Simulation summary

* monoclinic ZrO2 (P21/c), Sn on Zr's site, charge +1, spin 1/2, about C1 symmetry, nucleus: Zr with 7 O at 2.05 to 2.27 Å, 2.27 Å from the atom with the most spin: DD-PBE0 on HSE06 geometries (remark: the isotropic part is numerically unsure by about 3 MHz; the isotropic part lacks core polarization) a_iso(⁹¹Zr) 7.72 MHz